{"formula": "VHfSe4", "sg": "P2_1/m", "case": "free-standing 2D crystal, 2 layers thick", "xc": "r2SCAN+D3(BJ)", "cleaving energy [J m⁻²]": 0.40}
{"formula": "W2MoSiC4", "sg": "P3m1", "case": "(11-20) surface, 4.7 Å film", "xc": "DFT-r2SCAN", "calculated band gap E_g [eV]": 0.20}
{"formula": "Ta4Ba5O15", "sg": "P-3m1", "case": "point defect Zr_Ta (3-fold site), 1-in-4 replacement", "xc": "MVS", "total magnetic moment per cell [Bohr magnetons]": 1.027, "highest spin magnetic moment among all atomic sites [Bohr magnetons]": 0.269}
{"formula": "NbZrN2", "sg": "P6_3mc", "case": "point defect Hf_Zr, 12.5% Hf doping", "xc": "DFT-r2SCAN", "remark": "doubtful: the cells may differ in a second way, such as a distortion that only some of them made, so their differences needn't come from the stated change", "density of states N(E) averaged over approximately E_F ± 0.4 eV [states/eV per atom]": 0.352}
{"formula": "chalcopyrite-type CuPN2", "case": "point defect F_N, 1-in-16 replacement", "xc": "DFT-PBEsol", "substitutional energy [eV]": 0.41}
{"formula": "Zn3Hg4CdTe8", "sg": "Cmm2", "case": "point defect Hg_i×, 32 atoms per supercell", "xc": "DFT-PBEsol", "calculated HOMO-LUMO gap [eV]": 0.000}
{"formula": "(110) Hf3SiC surface", "sg": "Cmcm", "case": "13.0 Å thin film", "xc": "DFT-PBEsol", "workfunction [eV]": 3.59}
{"formula": "(10-10) PdLaMg surface", "sg": "P-62m", "case": "6.6 Å thin film", "xc": "HISS", "workfunction [eV]": 2.71}
{"formula": "ZnPbTe2", "sg": "P3m1", "case": "free-standing 2D crystal, 1L", "xc": "rVV10", "direction-averaged hole mass m_h (harmonic mean) [mₑ]": 1.147}
{"formula": "(10-10) GaCoZr surface", "sg": "P-62m", "case": "7.9 Å thin film", "xc": "DFT-PBEsol", "density of states N(E) averaged over approximately E_F ± 0.2 eV [states/eV per atom]": 0.951}
{"formula": "SnMgNa2Se4", "sg": "I-4", "xc": "DFT-r2SCAN", "remark": "without LO-TO splitting", "highest Γ-point phonon frequency [1/cm]": 296}
{"formula": "Mg4Zn8S11N", "sg": "Cm", "xc": "DFT-HSE06", "calculated max. energy gap near E_F [eV]": 3.295, "calculated HOMO-LUMO gap [eV]": 0.000}
{"formula": "AcCN2F", "sg": "P21/m", "case": "(010) surface, 8.2 Å film", "xc": "mBEEF", "remark": "doubtful: it includes the strain energy of another functional's geometry", "γ_surf [J m⁻²]": 0.62}
{"formula": "Pt3La3P2", "case": "film, in (001) orientation,, ca. 8 Å thick, in the ordered crystal's own setting, outermost Pt sites occupied by Pd", "xc": "optB86b-vdW", "workfunction [eV]": 3.77}
{"formula": "(100) W5Nb4 surface", "sg": "I4/mmm", "case": "9.6 Å thin film", "xc": "DFT-r2SCAN", "workfunction [eV]": 3.92}
{"formula": "PtRhFeMg", "sg": "F-43m", "xc": "DFT-r2SCAN", "a-axis length [Å]": 6.113, "theoretical density [g/cc]": 10.99, "average nearest-neighbor distance [Å]": 2.647, "shortest interatomic contact [Å]": 2.647}
{"formula": "Ga10NiCe2", "sg": "I4/mmm", "xc": "DFT-PBEsol", "a-axis length [Å]": 4.261, "c lattice constant [Å]": 25.77}
{"formula": "Pd2Cr5V", "sg": "P-4m2", "xc": "RPA@r2SCAN", "remark": "doubtful: it includes the strain energy of another functional's geometry", "E_f [eV/atom]": 0.11}
{"formula": "MoNbSe2Te2", "sg": "P-6m2", "case": "point defect Br_Te, 1-in-8 replacement", "xc": "SCAN", "remark": "doubtful: the cells may differ in a second way, such as a distortion that only some of them made, so their differences needn't come from the stated change", "density of states N(E) averaged over approximately E_F ± 0.4 eV [states/eV per atom]": 0.351}
{"formula": "4H-Ag", "case": "point defect Na_Ag (site 1 of 2), 1-in-36 replacement", "xc": "DFT-PBEsol", "a-axis length [Å]": 2.880, "c lattice constant [Å]": 9.342, "average nearest-neighbor distance at the 12-coordinate dopant site [Å]": 2.899, "per-atom volume change ΔV/V_0 [%]": 0.537}
{"formula": "Pt2AgB", "sg": "P21/m", "xc": "HSEsol", "calculated band gap E_g [eV]": 0.00}
{"formula": "Ta2Nb4CN5", "sg": "C2/m", "xc": "r2SCAN+SOC", "calculated band gap E_g [eV]": 0.00}
{"formula": "(100) Au3Sc surface", "sg": "Pmmn", "case": "9.6 Å thin film", "xc": "DFT (LDA)", "remark": "doubtful: it includes the strain energy of another functional's geometry", "γ_surf [J m⁻²]": 1.39}
{"formula": "ScO", "sg": "R-3m", "xc": "DFT-HSE06", "calculated band gap E_g [eV]": 0.00}